When the (110) face of RhCo$_{2}$Ni in P4mm, tetragonal (3.6 Å film) is calculated with r2SCAN meta-GGA, the work function is 4.65 eV.

We ran DFT (PBEsol) on the (101) surface of Ta5RhPt4 in P4/mmm (11.1 Å film) and found that its work function is 4.65 eV.

We ran r2SCAN meta-GGA on the (100) face of Y$_{5}$SnSe$_{4}$ in I4/m, tetragonal (18.3 Å film) and found that its work function is 2.81 eV.

When a slab cut parallel to the (001) plane of TiGe (about 9 Å thick, with Hf for the outermost Ti) is calculated with DFT (PBEsol), the work function is 3.77 eV.

When the (001) face of Ru$_{5}$AuGa$_{6}$ in Immm, orthorhombic (19.1 Å film) is calculated with r2SCAN meta-GGA, the work function is 4.80 eV.

When the (110) face of Nb$_{2}$MoCo in Fm$\bar{3}$m, cubic (4.4 Å film) is calculated with r2SCAN meta-GGA (remark: doubtful), the work function is 4.35 eV.

We ran r²SCAN+D3(BJ)-ATM on the (001) face of Ca$_{2}$Pd$_{6}$Ga in C2/m, monoclinic (11.7 Å film) and found that its work function is 4.81 eV.

When the (100) face of Mg$_{4}$PdAl in I422, tetragonal (16.8 Å film) is calculated with HSE06 hybrid DFT, the work function is 3.52 eV.

When a slab cut parallel to the (10$\bar{1}$0) plane of YAgSn (about 8 Å thick, with Zn for the outermost Ag) is calculated with r2SCAN meta-GGA, the work function is 4.69 eV.

When the (0001) surface of Co2GaGe2 in P-3m1 (18.9 Å film) is calculated with DFT-LDA, the work function is 4.67 eV.

When the (010) surface of MnFe2Co3 in Cmmm (6.0 Å film) is calculated with r2SCAN meta-GGA, the work function is 4.82 eV.

When the (110) face of SrCaAg$_{2}$ in P4/mmm, tetragonal (8.0 Å film) is calculated with DFT-LDA, the work function is 2.41 eV.

We ran HSE06 hybrid DFT on the (110) surface of IrCo2Ni2Al5 in P4mm (6.1 Å film) (remark: doubtful) and found that its work function is 4.95 eV.

We ran optB86b-vdW on the (101) face of PdNi$_{2}$Al$_{3}$ in P4/mmm, tetragonal (8.3 Å film) and found that its work function is 4.64 eV.

When the (001) face of TaW$_{3}$Si$_{8}$ in C2/m, monoclinic (4.0 Å film) is calculated with r2SCAN meta-GGA, the work function is 4.50 eV.

When the (010) face of Ni$_{5}$In$_{3}$Sn$_{2}$ in Cmcm, orthorhombic (12.7 Å film) is calculated with HISS, the work function is 4.65 eV.

When the (001) surface of Pd3CuZn in Cmcm (6.1 Å film) is calculated with HSE06 hybrid DFT, the work function is 4.81 eV.

When the (100) face of Ni$_{3}$Cu in Imm2, orthorhombic (4.9 Å film) is calculated with DFT (PBEsol), the work function is 4.59 eV.

We ran DFT (PBEsol) on a neutral $\mathrm{V_{Sn}}$ center in a sheet of InSnSe$_{3}$ (30-atom cell) and found that its work function is 5.75 eV.

We ran HSE06 hybrid DFT on the (10$\bar{1}$0) face of Y$_{2}$SnC in P6$_{3}$/mmc, hexagonal (9.3 Å film) and found that its work function is 2.84 eV.

We ran HSE06 hybrid DFT on the (100) face of RuRh$_{2}$Pt in I$\bar{4}$m2, tetragonal (3.8 Å film) and found that its work function is 5.25 eV.

We ran DFT (PBEsol) on the (110) face of MoIr in P4/mmm, tetragonal (3.9 Å film) and found that its work function is 4.65 eV.

We ran DFT (PBEsol) on the (11-20) surface of Sc2BiS in R-3m (5.7 Å film) and found that its work function is 3.93 eV.

We ran DFT (PBEsol) on the (010) face of Y$_{6}$In$_{5}$Ga in Cmmm, orthorhombic (15.6 Å film) and found that its work function is 3.77 eV.

When a slab cut parallel to the (11$\bar{2}$0) plane of LaIrZn (about 11 Å thick) is calculated with r2SCAN meta-GGA, the work function is 3.39 eV.

When the (100) surface of WAl in P4/nmm (13.0 Å film) is calculated with SOGGA, the work function is 4.23 eV.

When a slab cut parallel to the (001) plane of MgV$_{5}$Ru$_{6}$ (about 13 Å thick ({110} on the underlying cubic axes), with Os for the outermost Ru) is calculated with rev-vdW-DF2, the work function is 5.20 eV.

We ran DFT (PBEsol) on the (010) surface of TaRhP in Pnma (3.7 Å film) and found that its work function is 4.74 eV.

We ran r2SCAN meta-GGA on the (110) face of La$_{2}$Rh$_{2}$Au in Cmmm, orthorhombic (11.4 Å film) and found that its work function is 2.56 eV.

When the (11$\bar{2}$0) face of Hf$_{2}$ZnC in R$\bar{3}$m, rhombohedral (4.9 Å film) is calculated with DFT (PBEsol), the work function is 3.61 eV.

When the (101) surface of MoPt5Cu4 in P4/mmm (5.4 Å film) is calculated with r²SCAN+D3(BJ)+SOC, the work function is 5.04 eV.

We ran r²SCAN+SOC on the (001) surface of YRh4Ge2 in P42/mnm (9.6 Å film) and found that its work function is 4.38 eV.